DFT results

crystal; symmetry; functional; remark; result
CaZr2N3; Immm; DFT (r2SCAN); -; "elastic stiffness constant C44 113 GPa; elastic stiffness constant C55 5.6 GPa; elastic stiffness constant C66 94.4 GPa"
CrP4; Cc; DFT (r2SCAN); -; "elastic stiffness constant C44 55.5 GPa; elastic stiffness constant C55 78.3 GPa; elastic stiffness constant C66 138 GPa; elastic stiffness constant C15 -20.5 GPa; elastic stiffness constant C25 3.0 GPa; elastic stiffness constant C35 -34.4 GPa"
Zr3Ni2RuGa3; P-62m; DFT (r2SCAN); -; "elastic stiffness constant C11 268 GPa; elastic stiffness constant C12 115 GPa; elastic stiffness constant C13 111 GPa; elastic stiffness constant C33 218 GPa; elastic stiffness constant C44 83.7 GPa"
Ca2In; Pnma; DFT (r2SCAN); -; "elastic stiffness constant C44 22.4 GPa; elastic stiffness constant C55 10.5 GPa; elastic stiffness constant C66 21.6 GPa"
SmCuW2O8; P-1; DFT (r2SCAN); -; "elastic stiffness constant C24 8.7 GPa; elastic stiffness constant C25 2.4 GPa; elastic stiffness constant C26 3.8 GPa; elastic stiffness constant C34 2.6 GPa; elastic stiffness constant C35 -0.5 GPa; elastic stiffness constant C36 16.7 GPa"
Pb2(SeO4)F2; C2/c; DFT (r2SCAN); -; "elastic stiffness constant C11 87.9 GPa; elastic stiffness constant C12 59.3 GPa; elastic stiffness constant C13 51.3 GPa; elastic stiffness constant C22 84.0 GPa; elastic stiffness constant C23 45.9 GPa; elastic stiffness constant C33 97.1 GPa"
In3SbTe6; P21/m; r²SCAN+rVV10; -; elastic stiffness constant C46 5.9 GPa
Sr3Cr2TiO9; C2; r²SCAN+U; -; elastic stiffness constant C46 5.1 GPa
V5Mn4Pd; P4/mmm; DFT (r2SCAN); -; "elastic stiffness constant C11 170 GPa; elastic stiffness constant C12 38.7 GPa; elastic stiffness constant C13 80.4 GPa; elastic stiffness constant C33 171 GPa; elastic stiffness constant C44 82.9 GPa; elastic stiffness constant C66 76.0 GPa"
Y2Rh2In3; C2/m; DFT (r2SCAN); -; elastic stiffness constant C46 -3.2 GPa
Ho5Ir2; C2/c; DFT (r2SCAN); -; "elastic stiffness constant C44 38.0 GPa; elastic stiffness constant C55 35.5 GPa; elastic stiffness constant C66 16.0 GPa; elastic stiffness constant C15 2.2 GPa; elastic stiffness constant C25 -4.2 GPa; elastic stiffness constant C35 -0.4 GPa"
Ba2SnTe2Se2; P21/m; r²SCAN+rVV10; -; "elastic stiffness constant C11 47.5 GPa; elastic stiffness constant C12 17.2 GPa; elastic stiffness constant C13 20.3 GPa; elastic stiffness constant C22 53.7 GPa; elastic stiffness constant C23 14.5 GPa; elastic stiffness constant C33 53.8 GPa"
Sc2AsTe; R-3m; DFT (r2SCAN); -; "elastic stiffness constant C11 145 GPa; elastic stiffness constant C12 39.5 GPa; elastic stiffness constant C13 50.8 GPa; elastic stiffness constant C33 133 GPa; elastic stiffness constant C44 61.8 GPa; elastic stiffness constant C14 16.5 GPa"
CaAlH5; P21/c; DFT (r2SCAN); -; elastic stiffness constant C46 -5.3 GPa
Sc5Mn2C7; Cmmm; DFT (r2SCAN); -; "elastic stiffness constant C11 300 GPa; elastic stiffness constant C12 46.2 GPa; elastic stiffness constant C13 17.3 GPa; elastic stiffness constant C22 302 GPa; elastic stiffness constant C23 73.1 GPa; elastic stiffness constant C33 296 GPa"
Na4SeO5; P-1; DFT (r2SCAN); -; "elastic stiffness constant C11 114 GPa; elastic stiffness constant C12 24.1 GPa; elastic stiffness constant C13 18.7 GPa; elastic stiffness constant C22 111 GPa; elastic stiffness constant C23 31.7 GPa; elastic stiffness constant C33 109 GPa"
Ni2In3; P-3m1; DFT (r2SCAN); -; "elastic stiffness constant C11 172 GPa; elastic stiffness constant C12 80.7 GPa; elastic stiffness constant C13 66.0 GPa; elastic stiffness constant C33 219 GPa; elastic stiffness constant C44 58.8 GPa; elastic stiffness constant C14 2.6 GPa"
Zr2MnSi2; C2/m; DFT (r2SCAN); -; "elastic stiffness constant C44 116 GPa; elastic stiffness constant C55 94.5 GPa; elastic stiffness constant C66 111 GPa; elastic stiffness constant C15 0.1 GPa; elastic stiffness constant C25 -1.7 GPa; elastic stiffness constant C35 4.8 GPa"
CuAu3Ga; P-1; DFT (r2SCAN); -; "elastic stiffness constant C45 5.0 GPa; elastic stiffness constant C46 -0.8 GPa; elastic stiffness constant C56 1.0 GPa"
Pr3Tl5; Cmcm; DFT (r2SCAN); -; "elastic stiffness constant C11 87.7 GPa; elastic stiffness constant C12 43.4 GPa; elastic stiffness constant C13 43.4 GPa; elastic stiffness constant C22 90.6 GPa; elastic stiffness constant C23 32.9 GPa; elastic stiffness constant C33 91.6 GPa"
CdBi2; Pnnm; r²SCAN+rVV10; elastically unstable; "elastic stiffness constant C11 60.1 GPa; elastic stiffness constant C12 52.8 GPa; elastic stiffness constant C13 30.8 GPa; elastic stiffness constant C22 72.0 GPa; elastic stiffness constant C23 34.1 GPa; elastic stiffness constant C33 83.8 GPa"
PdCu4Au5; P4/mmm; DFT (r2SCAN); -; "elastic stiffness constant C11 177 GPa; elastic stiffness constant C12 146 GPa; elastic stiffness constant C13 156 GPa; elastic stiffness constant C33 167 GPa; elastic stiffness constant C44 73.8 GPa; elastic stiffness constant C66 50.3 GPa"
V4P2N; Pbam; DFT (r2SCAN); -; "elastic stiffness constant C11 421 GPa; elastic stiffness constant C12 199 GPa; elastic stiffness constant C13 180 GPa; elastic stiffness constant C22 323 GPa; elastic stiffness constant C23 74.9 GPa; elastic stiffness constant C33 297 GPa"
TiV4Ga; Cmmm; DFT (r2SCAN); -; "elastic stiffness constant C44 78.2 GPa; elastic stiffness constant C55 57.7 GPa; elastic stiffness constant C66 72.6 GPa"